Calculated properties

[PBEsol] Ba1 Cu1 La1 S2 Te1 (Cmcm): effective mass of electrons = 0.75 m0
[PBEsol] CdTa2O6 (cadmium metatantalate) (C2/m): effective mass of electrons = 0.89 m0
[r²SCAN] akimotoite (magnesium metasilicate): effective mass of electrons = 0.40 m0
[PBEsol] Mg1 O6 Zn5 (C222), -1.6% (010) biaxial strain: effective mass of electrons = 0.18 m0